Simulation summary

crystal & symmetry & theory & result \\
\hline
tetragonal Ge3Ir4La2Y & P-4m2 & r2SCAN & ε2^inter(0.5 eV) 34; ε2^inter(0.75 eV) 29; ε2^inter(1 eV) 22; ε2^inter(1.25 eV) 19; ε2^inter(1.5 eV) 15; ε2^inter(2 eV) 14 \\
tetragonal CoMnSb & P4/nmm & r2SCAN & ε2^inter(3 eV) 14; ε2^inter(5 eV) 9.3 \\
orthorhombic MgPtZn3 & Cmcm & r2SCAN & ε2^inter(3 eV) 8.7; ε2^inter(5 eV) 4.3 \\
hexagonal CaGa2LaPt8 & P6/mmm & r2SCAN & ε2^inter(3 eV) 13; ε2^inter(5 eV) 5.8 \\
monoclinic Au2Cu2Pd2Pt & C2/m & r2SCAN & ε2^inter(3 eV) 11; ε2^inter(5 eV) 5.3 \\
tetragonal Hf2Pt & I4/mmm & r2SCAN & ε2^inter(3 eV) 16; ε2^inter(5 eV) 10 \\
hexagonal CaPdTe & P6_3/mmc & r2SCAN & ε2^inter(3 eV) 13; ε2^inter(5 eV) 5.6 \\
tetragonal La2MgPd4Si3 & P-4m2 & r2SCAN & ε2^inter(0.5 eV) 86; ε2^inter(0.75 eV) 55; ε2^inter(1 eV) 25; ε2^inter(1.25 eV) 19; ε2^inter(1.5 eV) 15; ε2^inter(2 eV) 12 \\
tetragonal Co5YZr4 & P4/mmm & r2SCAN & ε2^inter(0.5 eV) 39; ε2^inter(0.75 eV) 21; ε2^inter(1 eV) 15; ε2^inter(1.25 eV) 13; ε2^inter(1.5 eV) 13; ε2^inter(2 eV) 17 \\
rhombohedral Al3Ni4Si & R3 & r2SCAN & ε2^inter(3 eV) 15; ε2^inter(5 eV) 11 \\
hexagonal Au3BZr5 & P6_3/mcm & r2SCAN & ε2^inter(3 eV) 11; ε2^inter(5 eV) 10 \\
Ca3AuSi3 & C2/m & r2SCAN & ε2^inter(3 eV) 13; ε2^inter(5 eV) 6.4 \\
tetragonal B2IrLa2N2Ni & P-4m2 & r2SCAN & ε2^inter(0.5 eV) 23; ε2^inter(0.75 eV) 22; ε2^inter(1 eV) 17; ε2^inter(1.25 eV) 9.6; ε2^inter(1.5 eV) 6.9; ε2^inter(2 eV) 9.3 \\
cubic Mg4P6Rh7 & Im-3m & r2SCAN & ε2^inter(3 eV) 17; ε2^inter(5 eV) 6.7 \\
orthorhombic Ir3SiZn2 & Cmmm & r2SCAN & ε2^inter(3 eV) 13; ε2^inter(5 eV) 7.4 \\
tetragonal Ga4Ir3Rh & P4/mmm & r2SCAN & ε2^inter(0.5 eV) 22; ε2^inter(0.75 eV) 24; ε2^inter(1 eV) 27; ε2^inter(1.25 eV) 21; ε2^inter(1.5 eV) 19; ε2^inter(2 eV) 16 \\